DFT results

Q: What does HISS give for Si DB with Si_2O backbonding near the HfSiO4/Si(001) interface (0.6 Å into the Si from interface 2, the lower (001) face of Si against HfSiO4, total charge +1, reaction: Si-H → bare Si + H in a nearby bond) (remark: one path at one site in one model; the same calculation in HSE06 missed its lab check)?
A: The transition-state total energy relative to the neutral passivated site plus a hole at the Si valence-band top is 2.30 eV.

Q: What does HISS give for a Si dangling bond (backed by three Si, a model of the Pb1 centre) near the interface of interface model 2 of SiO2 on Si(001) (1.1 Å into the Si from interface 2, total charge +1, reaction: Si-H → H in one of that atom's back bonds) (remark: one path at one site in one model; the same calculation in HSE06 missed its lab check)?
A: The transition-state total energy relative to the neutral passivated site plus a hole at the Si valence-band top is 1.82 eV and the final-state energy relative to the neutral passivated site and a hole at the Si valence-band maximum is 1.34 eV.